DFT results

compound & space group & theory & result \\
\hline
Ca3WO6 & R-3 & r2SCAN & crystal density 4.79 g/cm^3; energy relative to the most stable decomposition products -54 meV atom⁻¹; crystal binding energy relative to isolated atoms 6.19 eV/atom \\
Mg2ScCr3Se8 & No. 166 & r2SCAN & crystal density 4.60 g/cm^3; energy relative to the most stable decomposition products 21 meV atom⁻¹; crystal binding energy relative to isolated atoms 3.94 eV/atom \\
VPd3 & Pm-3m & r2SCAN & crystal density 10.55 g/cm^3; energy relative to the most stable decomposition products -6 meV atom⁻¹; crystal binding energy relative to isolated atoms 4.52 eV/atom; DOS at E_F 0.86 per eV per atom \\
Y3Au4Zn2 & No. 38 & r2SCAN & crystal density 10.51 g/cm^3; energy relative to the most stable decomposition products 9 meV atom⁻¹; crystal binding energy relative to isolated atoms 4.02 eV/atom; DOS at E_F 0.58 per eV per atom \\
ordered AlAs0.5P0.5 & No. 115 & r2SCAN+rVV10 & crystal density 3.09 g/cm^3; energy relative to the most stable decomposition products 6 meV atom⁻¹; crystal binding energy relative to isolated atoms 4.19 eV/atom \\
BiSbTe2S & No. 160 & r2SCAN+rVV10 & crystal density 6.63 g/cm^3; energy relative to the most stable decomposition products 5 meV atom⁻¹; crystal binding energy relative to isolated atoms 2.95 eV/atom \\
HfTiSb & No. 139 & r2SCAN & crystal density 9.57 g/cm^3; energy relative to the most stable decomposition products 7 meV atom⁻¹; crystal binding energy relative to isolated atoms 5.11 eV/atom; DOS at E_F 0.55 per eV per atom \\
MgGe2O5 & Pbam & r2SCAN & crystal density 5.15 g/cm^3; energy relative to the most stable decomposition products 63 meV atom⁻¹; crystal binding energy relative to isolated atoms 5.05 eV/atom \\
Mg2VRh5B2 & No. 127 & PBEsol & crystal density 8.42 g/cm^3; energy relative to the most stable decomposition products 15 meV atom⁻¹; DOS at E_F 0.31 per eV per atom \\
CrSnAsO6 & P42nm & r2SCAN+U & crystal density 6.10 g/cm^3; energy relative to the most stable decomposition products 28 meV atom⁻¹ \\
ScTi4Se8 & No. 5 & r2SCAN & crystal density 5.00 g/cm^3; energy relative to the most stable decomposition products 16 meV atom⁻¹; crystal binding energy relative to isolated atoms 4.76 eV/atom; DOS at E_F 0.07 per eV per atom \\
ordered CuAlTe1.5S0.5 & No. 5 & r2SCAN+rVV10 & crystal density 5.04 g/cm^3; energy relative to the most stable decomposition products 33 meV atom⁻¹; crystal binding energy relative to isolated atoms 3.79 eV/atom \\